First-principles data

When ordered Y₂Sn₀.₅Ge₀.₅Se (space group No. 10) is calculated with vdW-DF3-opt2, the atomic volume is 25.5 Å3/atom.
We ran GGA-PBEsol on TaMoCo₄Al₂ (space group No. 123) (-0.75% biaxial strain parallel to (001)) and found that its atomic volume is 12.5 Å3/atom.